DFT results

formula	case	functional	average distance between the other nitrogen atom of the defect pair and 2 neighboring oxygen atoms [Å]	mean separation of one of the defect's two nitrogen atoms from 2 neighbouring oxygen atoms [Å]
baddeleyite-type HfO₂	N interstitial adjacent to a N interstitial, charge +4, Ci symmetry	RPBE at r2SCAN's lattice	1.425	1.425